r2SCAN ΔSCF on r2SCAN+rVV10 geometries predicts that an F atom (bonded to C, and to Hf of the surface) of intact adsorbed CF2 on hydroxylated monoclinic HfO2(-111) surface (2.3 terminal OH/nm², 2.3 bridging OH/nm²) (adsorption density 0.76 nm⁻²) (remark: not checked against measurements; at best metastable, as a reacted form is lower; a bond of the surface opens) has a core-level F 1s binding-energy shift (relative to F bonded to C in gaseous CF2) of -4.59 eV, an initial-state part of the F 1s shift (relative to F bonded to C in gaseous CF2) of -2.24 eV and a final-state (screening) part of the F 1s shift (relative to F bonded to C in gaseous CF2) of -2.35 eV. harmonic transition-state theory on RPBE//rev-vdW-DF2 gives the reaction Ti(CH3)2Cp2* → Ti(CH2)(CH3)Cp2* + H* on Si-terminated C54-TiSi2(111) precovered with 2.8 (Cp) per nm² (1.82 nm² cell) (remark: the layer rearranges into a higher form than its reference, and a lower one may exist; may be too fast, as any rise to the separated fragments isn't counted; the reactant is unbound in this method, so this means little) a log10 of the forward rate constant in s⁻¹ (200 °C) of -5.1, a log10 of the forward rate constant in s⁻¹ (300 °C) of -2.3 and a log10 of the forward rate constant in s⁻¹ (400 °C) of -0.2.